1. Li2MgF4 (space group Cmmm, No. 65): r²SCAN mean electron mass 0.67 m_e
2. Li3SbS3 (space group R-3, No. 148), under biaxial strain of +2% in the (0001) plane: DFT-LDA mean electron mass 0.89 m_e
3. pyrite-type PtN2, under biaxial strain of -0.8% in the (001) plane: HSE (remark: doubtful) mean electron mass 0.58 m_e
4. KInP2S7 (space group C2, No. 5): r²SCAN mean electron mass 1.58 m_e
5. C2H6Cl5TaS (space group Cmc21, No. 36): r²SCAN+rVV10 (remark: doubtful) mean electron mass 4.33 m_e
6. UO2Cl2 (space group R-3m, No. 166): rVV10 (remark: doubtful) mean electron mass 8.93 m_e
7. CuCd2GaTe4 (space group Pmn21, No. 31): DFT-LDA mean electron mass 0.04 m_e
8. BaTa2As2O11 (space group R-3m, No. 166), sheared by +3% between the [1-100] and [11-20] axes: r²SCAN mean electron mass 0.68 m_e